Al(CH3)* on Mo(321) (cell cross-section 1.11 nm^2) was studied in rev-vdW-DF2 (remark: not checked against measurements), where its average formation energy per adsorbate at a coverage of 10.8 nm⁻², relative to bulk Al and gas-phase CH4 and H2 equals -0.61 eV, its average formation energy per adsorbate at a coverage of 11.7 nm⁻², relative to bulk Al and gas-phase CH4 and H2 equals -0.46 eV and its average formation energy per adsorbate at a coverage of 12.6 nm⁻², relative to bulk Al and gas-phase CH4 and H2 equals -0.29 eV.
Within rev-vdW-DF2, solid Cu(C7H10F6NO2)2 (C7H10F6NO2 has SMILES COCCNCC([O-])(C(F)(F)F)C(F)(F)F) (molecular solid, P-1, 3 f.u. per primitive cell) (remark: this method missed its lab check on differences between like compounds; melting and decomposition are ignored; this method overstates metal-organics' vapor pressures, on average over tenfold; this functional's sublimation energies depend on the pseudopotentials) is found to have a log10(p_vap/Pa) at 25 °C of -8.1, a log10(p_vap/Pa) at 150 °C of -0.1, a log10(p_vap/Pa) at 200 °C of 1.9, a log10(p_vap/Pa) at 250 °C of 3.5 and a sublimation point at 1 Torr of 479 K.
Within rev-vdW-DF2//r2SCAN+rVV10, the reaction Ni* + 2 Hacac(g) → Ni vacancy holding 2 H + Ni(acac)2(g) at a top Ni atom (originally bonded to 5 O) on NiO(100) at zero adsorbate coverage (1.38 nm^2 surface supercell) (remark: r2SCAN+rVV10 missed its lab check on which materials etch; another spin state is close in energy) is found to have a ΔE_rxn per atom removed (overall reaction) of -0.70 eV.
An O atom (bonded to 1 In, 1 Ga and 1 Zn; to 1 In, 1 Ga and 2 Zn without the defect; 1.76 Å from the defect) at an O vacancy (charge +2; the missing O was bonded to 2 In, 1 Ga and 1 Zn; nearest metals In at 2.2 Å, Ga at 2.3 Å, In at 2.3 Å, Zn at 2.9 Å and Zn at 3.4 Å) in a-InGaZnO (In:Ga:Zn = 2:1:3) was studied in LAK on r2SCAN geometries (remark: such values missed their lab check; a learned potential made the glass; includes a lasting rearrangement of the glass), where its ¹⁷O C_Q equals 3.58 MHz.
the reaction W((CH3)3CN)(N(CH3)2)2* → W(N(CH3)2)2* + (CH3)3CN* on W(110) was studied in harmonic transition-state theory on r2SCAN+rVV10//rev-vdW-DF2 (remark: the same calculation in rev-vdW-DF2 missed its lab check on barriers), where its log10 of the forward rate constant in s⁻¹ at 200 °C equals 0.3, its log10 of the forward rate constant in s⁻¹ at 300 °C equals 2.4, its log10 of the forward rate constant in s⁻¹ at 400 °C equals 3.8 and its log10 of the reverse reaction rate per site in s⁻¹ at unit coverages and 300 °C equals -9.4.
MoO2Cl2 adsorbed on a full inhibitor layer of (dimethylamino)trimethylsilane (bound by SiMe3(NMe2) + H* → SiC3H9* + C2H7N; 2.7 per nm²) on amorphous MoO3 with 4.1 OH per nm² (a model of molybdenum's native oxide) (1.46 nm² cell, gas at 10 Pa) was studied in transition-state theory on r2SCAN+rVV10 (remark: not checked against measurements; a surface atom is drawn up, over an unknown barrier; one patch of a glass that a learned potential made; with estimated vibrations), where its base-10 logarithm of the equilibrium fractional coverage of the intact adsorbate at 400 °C, without reactions equals -10.3.
Within r²SCAN, slip on (110) with slip vector [001] in AlIr (Pm-3m) (2% in-plane biaxial compression) is found to have a magnitude of the slip displacement vector of 2.934 Å.
Within rev-vdW-DF2//r2SCAN+rVV10, MoO2Cl2 adsorbed on a full inhibitor layer of hexamethyldisilazane (bound by SiMe3(NHSiMe3) + H* → SiC3H9* + SiC3H11N; 2.8 per nm²) on non-crystalline SiO2 with 4.1 surface OH groups per square nanometer (simulation cell cross-section 1.45 nm²) (remark: not checked against measurements; one patch of a glass that a learned potential made; the slab has a lower form) is found to have an adsorption energy for molecular (undissociated) adsorption, negative if favorable of -0.33 eV.
Within r²SCAN, the (22-45) twin boundary in TaN of WC structure type (remark: not checked against measurements; a lower structure may exist) is found to have a GB energy of 3.287 J/m^2 and a grain boundary excess volume per unit area of 0.98 Å.
Within ωB97M-V//r2SCAN+rVV10, GaCl3 on the Si(100)-(2×1):H surface, one H on every dimer atom (associative (non-dissociative) adsorption at 0.85 nm⁻²) (remark: not checked against measurements; counts from the monomer, though the vapour can be largely dimers; at best metastable, as a reacted form is lower in r2SCAN+rVV10) is found to have an electronic adsorption energy ΔE_ads, exothermic negative of -0.70 eV.
Within HSE06 (relaxed in HSE06), interstitial molecular O2 in amorphous In-Ga-Zn-O with In:Ga:Zn of 3:1:1 (at a void-edge site hosting molecular O2 (S = 1) at q = 0, neither O coordinated to a metal, EF = EC, O2 gas reference) (remark: a learned potential made the glass; not checked against measurements, and a related check on crystals missed; without dispersion; one site in one model; includes a lasting rearrangement of the glass) is found to have a defect formation energy, q = -1 of 0.82 eV and a defect formation energy, q = -2 of 0.36 eV.
Interstitial N in 4H-SiC (4H polytype, charge +2, spin 1/2, about Cs symmetry, nucleus: C with 1 N at 1.27 Å and 2 Si at 1.90 Å, 1.27 Å from the atom with the most spin) was studied in r2SCAN on HSE06 geometries, where its integrated spin magnetization in the atom's Voronoi volume equals 0.147 electrons.
the reaction SiH3OC(CH3)(CHC(CH3)(O))* → SiH2OC(CH3)(CHC(CH3)(O))* + H* on Co/Si-terminated CoSi2(110) was studied in harmonic transition-state theory on rev-vdW-DF2 (remark: this method missed its lab check on barriers; a lower, chelated state may have been missed; it probably has a faster way to split), where its log10 of the forward rate constant in s⁻¹ at 200 °C equals 10.0, its log10 of the forward rate constant in s⁻¹ at 300 °C equals 10.4 and its log10 of the forward rate constant in s⁻¹ at 400 °C equals 10.7.
Within transition-state theory on rev-vdW-DF2//r2SCAN+rVV10, the reaction AlMe3 → AlMe2* + Me* (AlMe3 = trimethylaluminium) at a full inhibitor layer of bis(dimethylamino)dimethylsilane (bound by SiMe2(NMe2)2 + H* → SiC4H12N* + C2H7N; 1.8 per nm²), less one molecule per cell, on amorphous Al2O3 with 7.2 OH per nm² (1.11 nm² cell, gas at 10 Pa) (remark: not checked against measurements; one patch of a glass that a learned potential made; the slab has a lower form; with estimated vibrations) is found to have a log10 of the rate constant from the adsorbed state in s⁻¹ at 250 °C of 8.4.
A surface Hf atom (bonded to 6 O, and to O of the adsorbate; 1.6 Å below the adsorbate-free surface's top heavy atom) beside intact adsorbed benzaldehyde on hydroxylated monoclinic HfO2(-111), with 2.3 terminal OH and 2.3 bridging OH per nm² (coverage 0.76 per nm²) was studied in HSE06 ΔSCF on r2SCAN+rVV10 geometries (remark: its lab check passed, but had no case like this; its calibration, in a metal, may not carry over; less sure for a transition metal in a compound), where its Hf 4f7/2 binding energy (referenced to the vacuum level of the adsorbate-free surface, calibrated to one measured line) equals 21.65 eV.
Within GGA-PBEsol, a 2-atom Mo cluster on bare β-Si3N4(0001) (unreacted with the surface) (remark: the same calculation in r2SCAN+rVV10 missed its lab check; an atom lies within the surface; the surface is metastable, as it has a lower form; the flat form isn't level) is found to have an energy of the heaped or upright form less the flat-lying form of -0.62 eV.
polar orthorhombic (Pca21) HfO2 with La on 3.12% of the cation sites and Ta on 3.12% of the cation sites (stress-free, one quasi-random Hf30LaTaO64 cell) was studied in HSE (remark: not checked against measurements), where its a-axis lattice constant equals 5.261 Å, its lattice constant b equals 5.052 Å and its lattice parameter c equals 5.079 Å.
the gas-phase reaction AlMe(OMe)2 → Al(OMe)2 + Me was studied in PBE0-D3(BJ), where its Al-L bond length in the reactant (L = leaving ligand, bound through C) equals 1.937 Å, its cumulative Wiberg-Mayer bond order of the leaving ligand to the remaining fragment equals 0.83, its relaxed bond force constant k_relaxed for the bond that dissociates equals 244 N/m, its total Bader charge of the departing ligand in the reactant complex equals -0.73 e and its unrelaxed electronic dissociation energy equals 391 kJ mol⁻¹.
rutile-type TiO2 with 1 substitutional Pb on the Ti sublattice and 2 interstitial H per 8-formula-unit cell (lowest-energy ordering found, stress-free Cm structure, ideal rutile setting with a ≤ b, clamped single-domain response at 0 K) was studied in GGA-PBEsol (remark: the same calculation in r2SCAN+rVV10 missed its lab check; undoped rutile TiO2 comes out much too soft), where its smallest principal value of the zero-frequency dielectric tensor equals 17.3, its middle eigenvalue of ε_static equals 40.8 and its largest principal component of the total (electronic + ionic) static dielectric tensor equals 65.7.
Within PBEsol ΔSCF on HSE06 geometries, an O atom (bonded to 1 H at 0.98 Å, 1 Al at 1.84 Å and 1 Ga at 1.88 Å; bonded to the added H; 0.2 Å into the amorphous InGa3Zn2O8 from the interface) at an O vacancy with added 2 H (charge +4; 0.7 Å into the amorphous InGa3Zn2O8 from the interface) in a stack of amorphous Al2O3 on amorphous InGa3Zn2O8 (remark: atoms' shifts narrowly missed their lab check; one small model of the interface; includes a wider rearrangement of the stack; the passivant doesn't stay bonded at the defect) is found to have an O 1s BE shift (reference: mean peak position inside the amorphous InGa3Zn2O8, defect absent) of 2.27 eV, an initial-state (IS) core-level shift ΔEIS of O 1s, with the mean binding energy inside the defect-free amorphous InGa3Zn2O8 taken as zero of 1.18 eV and a final-state term in ΔEB(O 1s), taking the interior mean of the defect-free amorphous InGa3Zn2O8 as zero of 1.09 eV.
gaseous SiH3(OPh) (name: (phenoxy)silane) was studied in ωB97X-D3(BJ), where its distance between the central Si atom and a coordinating H atom equals 1.486 Å, its Si–O distance equals 1.656 Å, its min ∠H-Si-H equals 109 °, its maximum bond angle θ(H-Si-H) equals 111 °, its minimum bond angle θ(H–Si–O) equals 105 ° and its maximum bond angle θ(H-Si-O) equals 111 °.
Within one-shot HSE06 on r2SCAN+rVV10 orbitals and geometries, an unsupported 2-cation-layer (001) slab cleaved from ferroelectric o-ZrO2 (Pca21) (polar axis along c, 2 H2O adsorbed on each surface and 1 H⁺ transferred from the positive to the negative surface per 27 Å² cell) (remark: not checked against measurements; sensitive to the arrangement of H; the k-mesh can miss a band edge) is found to have a depth of the bulk conduction band minimum below the vacuum level of the positive polar face of 1.37 eV and an EA (bulk band edge, negative polar face) of 1.00 eV.
The reaction P-O + NH3 → P-NH2 + H-O of one molecule with one P-O bond in borophosphosilicate glass with three B and two P to 14 Si (modelled as Si28B6P4O75) (at one 1.58 Å bond picked as typical, with the attacked P bonded to 4 O, and the leaving O to 1 B and 1 P at an angle of 140° to the bond) was studied in PBE0-D3(BJ) on r2SCAN+rVV10 geometries (remark: barely checked against measurements; the glass is a bond-switching model; other bonds change too; probably about 0.2 eV too low, to judge by coupled cluster on molecules; includes the molecule's move from another atom, where it may react more easily), where its activation barrier ΔE‡ referenced to the molecule's most stable precursor state at the bond equals 2.50 eV.
An O atom (bonded to 1 In and 2 Ga; to 1 In and 3 Ga without the defect; 3.30 Å from the defect) at interstitial H (charge +1; as a hydroxyl; nearest metals Ga at 2.5 Å, Ga at 2.5 Å, Ga at 2.7 Å, Ga at 2.7 Å and Ga at 2.8 Å) in a-InGaZnO (In:Ga:Zn = 1:4:1) was studied in r²SCAN (remark: not checked against measurements; a learned potential made the glass; without the cell's charged background, about 0.2 eV higher per unit of positive charge; with the core hole its sign may differ), where its initial-state O 1s core-level binding energy shift relative to the O average in the defect-free film equals 0.67 eV and its defect-induced initial-state shift in the O 1s binding energy of the same atom equals 0.01 eV.
α-PbO2-type TiO2 with 2 Gd for Ti and 1 O vacancy in 16 formula units (lowest arrangement found, stress-free, space group P1) was studied in r2SCAN+rVV10 (remark: not checked against measurements; the α-PbO2-type cell is partly reconstructed; the α-PbO2-type cell's phonons weren't tested), where its smallest of the lattice parameters a, b and c equals 4.707 Å, its second-longest lattice constant equals 5.004 Å, its longest lattice parameter equals 5.410 Å, its formula-unit volume equals 31.79 Å³ and its maximum atomic displacement from ideal positions equals 1.84 Å.
Within PBE0-D3(BJ)//ωB97X-D3(BJ), the gas-phase protolysis Ir(EtCp)(chd) + N2H4 → Ir(NH2NH)(chd) + EtCpH (EtCpH: 1-ethylcyclopentadiene, chd: 1,3-cyclohexadiene) (remark: the same calculation in ωB97M-V missed its lab check on activation energies; the saddle lies below the separated products) is found to have an activation enthalpy at 298 K relative to the separated reactants on the singlet surface of 134.9 kJ mol⁻¹.
Within r2SCAN with HSE06 band edges, K replacing Sn in rutile SnO2 (under the most favourable growth conditions for the dopant, Δμ_K = -2.36 eV and Δμ_Sn = -3.41 eV relative to the elemental phases) (remark: an unsure finite-size correction; not checked against measurements) is found to have an energy of formation for net charge -3 with the electron chemical potential at the VBM of 13.54 eV.
C_Ga at the (111) intrinsic stacking fault in GaSb (F-43m) (charge state +1) was studied in PBEsol on r2SCAN geometries (remark: not checked against measurements), where its dopant segregation energy at the site closest to the fault plane, taken from the side of the polar fault with the lower dopant energy, negative values meaning segregation is favored equals -0.003 eV and its dopant segregation energy at the most favorable site near the fault, taken from the side of the polar fault with the lower dopant energy, negative values meaning segregation is favored equals -0.007 eV.
the insertion reaction ScCl3 + SiF2 → Sc(SiClF2)Cl2 in the gas phase was studied in collision-limit rate theory on PBE0-D3(BJ)//ωB97X-D3(BJ) (remark: the same calculation in ωB97M-V missed its lab check on rates; no saddle was found, and the real rate may be far lower; one step's saddle wasn't found in DFT; may be far slower at low pressure; the bond is only partly broken in the product), where its base-10 logarithm of an upper limit to the limiting high-pressure rate constant k∞ in cm³ molecule⁻¹ s⁻¹ at 100 °C equals -9.5, its base-10 logarithm of an upper limit to the limiting high-pressure rate constant k∞ in cm³ molecule⁻¹ s⁻¹ at 200 °C equals -9.4, its base-10 logarithm of an upper limit to the limiting high-pressure rate constant k∞ in cm³ molecule⁻¹ s⁻¹ at 300 °C equals -9.4 and its base-10 logarithm of an upper limit to the limiting high-pressure rate constant k∞ in cm³ molecule⁻¹ s⁻¹ at 400 °C equals -9.4.
Within ωB97X-D3(BJ), gaseous TeH(NMe2) (name: (dimethylamido)hydridotellurium) is found to have a q_Hirshfeld(Te) of 0.13 e, a Hirshfeld charge of the lone H atom attached to the central Te atom of -0.01 e and a sum of Hirshfeld atomic charges in the dimethylamido ligand of -0.12 e.
gaseous SiMe3(O2CH)⁻ (doublet, anion of: (formato)trimethylsilane) was studied in ωB97X-D3(BJ) (remark: the ion is at best metastable), where its q_Hirshfeld(Si) equals 0.37 e, its min. Hirshfeld charge per Me ligand equals -0.24 e, its q_max (Hirshfeld, single CH3 ligand) equals -0.19 e, its Hirshfeld charge on the formato ligand equals -0.74 e, its Si Hirshfeld spin population equals 0.03 and its unpaired spin population on each methyl ligand from Hirshfeld analysis equals 0.
gaseous Mo(CO)2(PMe3) (name: dicarbonyl(trimethylphosphine)molybdenum) was studied in ωB97M-V//ωB97X-D3(BJ), where its molybdenum 5s content of the orbital containing the added electron in the relaxed negative ion equals 52 %, its molybdenum 4d content of the orbital containing the added electron in the relaxed negative ion equals 7 %, its carbon 2s content of the orbital containing the added electron in the relaxed negative ion equals 6 %, its carbon 2p content of the orbital containing the added electron in the relaxed negative ion equals 5 %, its proportion of the added electron's orbital lying outside the occupied shells of the free atoms at the optimized anion geometry equals 24 % and its rms radius of the added electron's orbital at the anion equilibrium geometry equals 2.6 Å.